DFT results

r2SCAN+rVV10 gives K3Ir9In3Sn8 in R-3m (remark: the magnetic order is undecided) a net spin moment of 0.00 μB per atom.
r2SCAN+U predicts that Ca₃WO₆ (tricalcium tungstate) in R3 has a net spin moment of 0.00 μB per atom.
r²SCAN predicts that ordered Ga₀.₇₅Al₁.₂₅O₃ in R3c has a net spin moment of 0.00 μB per atom.
r²SCAN predicts that Zr₂TiO₃ in P-62m has a net spin moment of 0.00 μB per atom.